Simulation summary

[PBEsol] Si: the Si(001) surface with 4 Cl added and 2 Si removed, structure 477715: E_rel (start = 0) = 0.12 eV
[PBEsol] HfO2: monoclinic HfO2 with 2 F and 1 N added, and 2 O removed, in charge state −1, structure 31832e: E_rel (start = 0) = -0.89 eV
[r²SCAN] Ge: the Ge(001) surface with 1 Cl, 1 Ge, 1 S and 2 H added, structure 3ece2c: E_rel (start = 0) = -3.36 eV
[PBEsol] SiC: 4H-SiC with 1 C and 1 N added, and 2 Si removed, structure 68ad84: E_rel (start = 0) = -6.77 eV
[r²SCAN] MoS2: monolayer MoS2 with 1 Mo, 1 N and 2 O added, and 2 S removed, structure 80e487: E_rel (start = 0) = 0.06 eV
[PBEsol] MgO: MgO with 1 B and 2 H added, and 1 Mg removed, in charge state +1, structure 54b2a8: E_rel (start = 0) = -2.12 eV
[PBEsol] AlN: AlN with 3 H added, in charge state +1, structure fff845: E_rel (start = 0) = 0.77 eV
[PBEsol] SiO2: α-quartz with 1 C, 1 Na and 1 O added, in charge state +1, structure 3c97b1: E_rel (start = 0) = 0.26 eV
[PBEsol] ZrO2: monoclinic ZrO2 with 1 Nb added, and 1 O and 1 Zr removed, in charge state +1, structure ecf8d8: E_rel (start = 0) = -0.06 eV
[PBEsol] Al2O3: the α-Al2O3(0001) surface with 2 Cl and 2 H added, and 1 O removed, structure c59888: E_rel (start = 0) = -0.26 eV
[PBEsol] In2O3: In2O3 with 1 N and 2 Sn added, and 2 In removed, in charge state +1, structure 71b413: E_rel (start = 0) = 1.61 eV
[r²SCAN] InSe: monolayer InSe with 2 O and 1 H added, and 1 In and 1 Se removed, structure b2472d: E_rel (start = 0) = -0.38 eV
[PBEsol] MoTe2: monolayer MoTe2 with 1 N, 1 O and 1 H added, and 1 Mo removed, structure a62188: E_rel (start = 0) = -2.88 eV
[PBEsol] Cu: the Cu(111) surface with 1 Cl, 2 Cu and 1 S added, structure 7a96c7: E_rel (start = 0) = -0.89 eV
[r²SCAN] GaN: GaN with 1 Mg and 1 Zn added, and 2 Ga and 1 N removed, structure 826910: E_rel (start = 0) = -1.07 eV
[r²SCAN] TiN: the TiN(001) surface with 1 N and 4 O added, structure 96cb8f: E_rel (start = 0) = -8.43 eV